Simulation summary

* Co2Pd(10-10) surface in No. 164, 4.6 Å film: PBE E_surf 1.88 J/m2
* CuZrSiP(100) surface in No. 129, 7.1 Å film: WC E_surf 2.11 J/m2
* WP(110) surface in No. 109, 5.7 Å film: SevenNet-l3i5 (machine-learned potential) E_surf 1.85 J/m2
* Zr2Si(101) surface in No. 140, 6.2 Å film: vdW-DF-cx (remark: doubtful: it includes the strain energy of another functional's geometry) E_surf 2.39 J/m2
* RuAl2 in I4/mmm, (110) surface, 4.5 Å film: MACE-MPA-0 (machine-learned potential) E_surf 1.58 J/m2
* Ba2P(10-11) surface in No. 166, 11.7 Å film: WC (remark: doubtful: it includes the strain energy of another functional's geometry) E_surf 0.39 J/m2
* FeMn2Ge(100) surface in No. 40, 4.2 Å film: PBE E_surf 1.81 J/m2
* Si2CGe(100) surface in No. 31, 11.7 Å film: MACE-MPA-0 (machine-learned potential) E_surf 0.77 J/m2